Computed values

WC predicts that TaNbN2 (Pmma) (1/1 SL) (remark: doubtful: it includes the strain energy of another functional's geometry) has a formation energy of -1.29 eV per atom.
HSE06 predicts that MgZnSe2 (P-42_1m) (2/2 SL) has a mean atomic volume of 25.8 Å³/atom.
r2SCAN predicts that Co2TeSeS2 (Pm) (1/1 SL) (remark: doubtful: the cells may be in different spin or electronic states, so their differences needn't come from the stated change) has a mass density of 6.446 g/cm^3, a mean nearest-neighbour (NN) spacing of 2.318 Å, a lattice parameter a of 4.896 Å, a b lattice parameter of 3.566 Å, a unit-cell edge length c of 5.746 Å and an average bond length from Se to its 4 closest atoms of 2.486 Å.
r2SCAN gives YGaGe (P2/m) (1 + 1 superlattice) an average bond length from Ge to its 3 closest atoms of 2.510 Å and an average bond length from Ga to its 3 closest atoms of 2.490 Å.